## CoPd3Ge2Si2 (P4mm)
PET-OMat-S (machine-learned potential) results
remark: without LO-TO splitting
maximum zone-center phonon frequency (no LO-TO splitting): 307 cm⁻¹

## BaHg2P2 (I4/mmm)
PET-MAD-S 1.6 (machine-learned potential) results
remark: without LO-TO splitting
maximum zone-center phonon frequency (no LO-TO splitting): 473 cm⁻¹

## zirconium nitride chloride, 2D form, uniaxial strain of +0.75% in the sheet plane, transverse to the shortest primitive vector
r2SCAN results
remark: without LO-TO splitting
maximum zone-center phonon frequency (no LO-TO splitting): 669 cm⁻¹

## Mg3Na2P2S (P4/mmm), -2.4% biaxial strain in the (001) plane
r2SCAN results
remark: without LO-TO splitting
maximum zone-center phonon frequency (no LO-TO splitting): 392 cm⁻¹

## ordered BeTe0.5S0.5 (P-4m2, no. 115)
AM05 results
remark: doubtful; without LO-TO splitting
maximum zone-center phonon frequency (no LO-TO splitting): 626 cm⁻¹

## RbAuSe (Cmcm, no. 63), (100) in-plane biaxial strain of +2.4%
PBEsol results
remark: without LO-TO splitting
maximum zone-center phonon frequency (no LO-TO splitting): 230 cm⁻¹

## CoZnTe2 (P3m1, no. 156)
MACE-MPA-0 (machine-learned potential) results
remark: without LO-TO splitting
maximum zone-center phonon frequency (no LO-TO splitting): 199 cm⁻¹

## AgAu5Sn2 (Pm, no. 6)
MACE-MPA-0 (machine-learned potential) results
remark: doubtful: it relaxed to a cell whose proportions differ from the given one's by over 8%; without LO-TO splitting
maximum zone-center phonon frequency (no LO-TO splitting): 129 cm⁻¹